Simulation summary

Calculations on a shorted capacitor of polar (Pca21) Hf0.5Zr0.5O2 (001) between Mo(110) electrodes (8 cation planes thick, ordered alloy, bcc Mo strained to fit the film, abrupt single-domain model, polarization counted from cubic fluorite, polarized from bottom to top, with one O moved from the film's outermost layer into the electrode at the bottom interface, one per 79 Å², neutral cell) with r²SCAN+rVV10 (remark: not checked against measurements) yield a number of electrons that the defect gives the bottom electrode's own atoms (Bader) of -0.25 and a depth of the moved O past the electrode's first metal plane of 0.80 Å.